{"formula": "pristine (110) surface of rutile TiO2", "case": "ordered monolayer of the sulfonic acid C8H18O3S (R-SO3H → RSO3* + H*, R = octyl, H* on a surface anion), 2.61 molecules per nm², 1 per cell", "xc": "r2SCAN+rVV10 on rev-vdW-DF2 geometries", "remark": "not checked against measurements; sensitive to the slab's thickness", "reaction energy per molecule (from the uncoated surface and the gas, negative if favourable) [eV]": -3.02}
{"formula": "clean Ta(110)", "case": "ordered monolayer of the phosphonic acid C6H7O3P (R-PO(OH)2 → RPO3H* + ½ H2, R = phenyl), 3.72 molecules per nm², 2 per cell", "xc": "rev-vdW-DF2", "remark": "not checked against measurements; a ring has leant over, and binds through its carbons", "reaction energy per molecule (from the uncoated surface and the gas, negative if favourable) [eV]": -4.05, "reaction energy per area (from the uncoated surface and the gas, negative if favourable) [eV/nm²]": -15.1}
{"formula": "bare (100)-oriented TiN surface", "case": "ordered monolayer of the phosphonic acid C7H9O3P (R-PO(OH)2 → RPO3H* + ½ H2, R = benzyl), 3.2 molecules per nm², 2 per cell", "xc": "optB88-vdW on rev-vdW-DF2 geometries", "remark": "not checked against measurements", "reaction energy per molecule (from the uncoated surface and the gas, negative if favourable) [eV]": -3.70}
{"formula": "clean Al(111)", "case": "ordered monolayer of the sulfonic acid C10H5F17O3S (R-SO3H → RSO3* + ½ H2, R = 1H,1H,2H,2H-perfluorodecyl), 3.63 molecules per nm², 1 per cell", "xc": "optB88-vdW on rev-vdW-DF2 geometries", "remark": "not checked against measurements; a thicker slab binds a little more weakly", "reaction energy per molecule (from the uncoated surface and the gas, negative if favourable) [eV]": -3.50}
{"formula": "bare AlN(10-10)", "case": "ordered monolayer of the thiol C6H6S (R-SH → RS* + H*, R = phenyl, H* on a surface anion), 3.24 molecules per nm², 1 per cell", "xc": "BEEF-vdW on rev-vdW-DF2 geometries", "remark": "not checked against measurements", "reaction energy per molecule (from the uncoated surface and the gas, negative if favourable) [eV]": -3.03}
{"formula": "bare (110)-oriented RuO2 surface", "case": "ordered monolayer of the amine C8H19N (R-NH2 → RNH2*, R = octyl), 3.4 molecules per nm², 2 per cell", "xc": "BEEF-vdW on rev-vdW-DF2 geometries", "remark": "not checked against measurements; r2SCAN+rVV10's magnetism here may be an artefact; without spin, though the layer may be magnetic", "reaction energy per molecule (from the uncoated surface and the gas, negative if favourable) [eV]": -1.86}
{"formula": "pristine (110) surface of rutile GeO2", "case": "ordered monolayer of the phosphonic acid C18H39O3P (R-PO(OH)2 → RPO3H* + H*, R = octadecyl, H* on a surface anion), 4.2 molecules per nm², 3 per cell", "xc": "r2SCAN+rVV10 on rev-vdW-DF2 geometries", "remark": "not checked against measurements; sensitive to the slab's thickness; not every molecule is bonded to the surface; protons moved, so the layer isn't quite the equation's product", "reaction energy per molecule (from the uncoated surface and the gas, negative if favourable) [eV]": -4.18}
{"formula": "clean Cu(110)", "case": "ordered monolayer of the thiol C4H10S (R-SH → RS* + ½ H2, R = butyl), 4.46 molecules per nm², 2 per cell", "xc": "optB88-vdW on rev-vdW-DF2 geometries", "remark": "not checked against measurements; without the metal adatoms that real thiolates bind; a thicker slab binds a little more weakly", "reaction energy per molecule (from the uncoated surface and the gas, negative if favourable) [eV]": -1.92}
{"formula": "Si(111), with one OH on each top Si atom", "case": "ordered monolayer of the silanetriol C8H20O3Si (O-H* + R-Si(OH)3 → O-Si(OH)2R* + H2O, R = octyl), 3.13 molecules per nm², 2 per cell", "xc": "rev-vdW-DF2", "remark": "not checked against measurements; the silanes aren't cross-linked", "reaction energy per molecule (from the uncoated surface and the gas, negative if favourable) [eV]": -1.64, "reaction energy per area (from the uncoated surface and the gas, negative if favourable) [eV/nm²]": -5.1}
{"formula": "clean Ag(111)", "case": "ordered monolayer of the phosphonic acid C11H25O4P (R-PO(OH)2 → RPO3H* + ½ H2, R = 11-hydroxyundecyl), 3.47 molecules per nm², 1 per cell", "xc": "optB88-vdW on rev-vdW-DF2 geometries", "remark": "not checked against measurements", "reaction energy per molecule (from the uncoated surface and the gas, negative if favourable) [eV]": -2.51}
{"formula": "pristine (110) surface of rutile SnO2", "case": "ordered monolayer of the phosphonic acid C6H6F9O3P (R-PO(OH)2 → RPO3H* + H*, R = 1H,1H,2H,2H-perfluorohexyl, H* on a surface anion), 2.33 molecules per nm², 1 per cell", "xc": "optB88-vdW on rev-vdW-DF2 geometries", "remark": "not checked against measurements; sensitive to the slab's thickness; protons moved, so the layer isn't quite the equation's product", "reaction energy per molecule (from the uncoated surface and the gas, negative if favourable) [eV]": -4.53}
{"formula": "clean Ni(111)", "case": "ordered monolayer of the carboxylic acid C13H10O2 (R-COOH → RCOO* + ½ H2, R = biphenyl-4-yl), 3.85 molecules per nm², 2 per cell", "xc": "rev-vdW-DF2", "remark": "not checked against measurements", "reaction energy per molecule (from the uncoated surface and the gas, negative if favourable) [eV]": -1.52, "reaction energy per area (from the uncoated surface and the gas, negative if favourable) [eV/nm²]": -5.8, "work function of the uncoated surface [eV]": 5.37}
{"formula": "bare tetragonal SrTiO3(001), SrO-ended", "case": "ordered monolayer of the carboxylic acid C7H6O2 (R-COOH → RCOO* + H*, R = phenyl, H* on a surface anion), 3.3 molecules per nm², 1 per cell", "xc": "BEEF-vdW on rev-vdW-DF2 geometries", "remark": "not checked against measurements", "reaction energy per molecule (from the uncoated surface and the gas, negative if favourable) [eV]": -2.24}
{"formula": "bare (110)-oriented RuAl surface", "case": "ordered monolayer of the thiol C11H24S (R-SH → RS* + ½ H2, R = undecyl), 5.32 molecules per nm², 2 per cell", "xc": "rev-vdW-DF2", "remark": "not checked against measurements; r2SCAN+rVV10's magnetism here may be an artefact", "reaction energy per molecule (from the uncoated surface and the gas, negative if favourable) [eV]": -2.84, "reaction energy per area (from the uncoated surface and the gas, negative if favourable) [eV/nm²]": -15.1, "work function of the uncoated surface [eV]": 4.94}
{"formula": "clean Ir(111)", "case": "ordered monolayer of the phosphonic acid C10H6F17O3P (R-PO(OH)2 → RPO3H* + ½ H2, R = 1H,1H,2H,2H-perfluorodecyl), 3.14 molecules per nm², 2 per cell", "xc": "r2SCAN+rVV10 on rev-vdW-DF2 geometries", "remark": "not checked against measurements; a thicker slab probably binds a little more strongly", "reaction energy per molecule (from the uncoated surface and the gas, negative if favourable) [eV]": -2.40}
{"formula": "bare hexagonal La2O3(0001)", "case": "ordered monolayer of the amine C8H19N (R-NH2 → RNH2*, R = octyl), 4.99 molecules per nm², 2 per cell", "xc": "rev-vdW-DF2", "remark": "not checked against measurements", "reaction energy per molecule (from the uncoated surface and the gas, negative if favourable) [eV]": -1.01, "reaction energy per area (from the uncoated surface and the gas, negative if favourable) [eV/nm²]": -5.0}